crystal & system & functional & remark & result \\
\hline
bare Si(100), with buckled dimers (p(2×2)) & reaction SiCl4 → SiCl3* + Cl* (dissociative adsorption), slab area 1.18 nm² per cell & transition-state theory on RPBE//r2SCAN+rVV10 & r2SCAN+rVV10 missed its lab check on barriers & common logarithm of the reaction rate in s⁻¹ per open site under 1 Torr of reactant gas at 100 °C -9.1; common logarithm of the reaction rate in s⁻¹ per open site under 1 Torr of reactant gas at 200 °C -6.9; common logarithm of the reaction rate in s⁻¹ per open site under 1 Torr of reactant gas at 300 °C -5.4; common logarithm of the reaction rate in s⁻¹ per open site under 1 Torr of reactant gas at 400 °C -4.3 \\
amorphous SiO2 with 4.1 OH per nm² & etch step (*O)3SiF + HCl(g) → (*O)2SiClF + *OH (HCl breaking the Si-O back bond), at a site where one Si atom starts bonded to F at 1.59, O at 1.60, O at 1.63, O at 1.63 Å, 1.45 nm² cell & transition-state theory on HSE06-D3(BJ)//r2SCAN+rVV10 & r2SCAN+rVV10 missed its lab check on barriers; one patch of a glass that a learned potential made; one site of one small amorphous model; the reference surface relaxed to a lower form; the surface is metastable, as it has a lower form & log10 of the gas-surface reaction rate per open site in s⁻¹ at 1 Torr and 25 °C, gas phase as the initial state -15.1; log10 of the gas-surface reaction rate per open site in s⁻¹ at 1 Torr and 250 °C, gas phase as the initial state -7.6; log10 of the gas-surface reaction rate per open site in s⁻¹ at 1 Torr and 600 °C, gas phase as the initial state -3.5; log10 of the surface reaction rate constant in s⁻¹ at 25 °C, from the adsorbed state -12.5; log10 of the surface reaction rate constant in s⁻¹ at 250 °C, from the adsorbed state -1.9; log10 of the surface reaction rate constant in s⁻¹ at 600 °C, from the adsorbed state 3.7 \\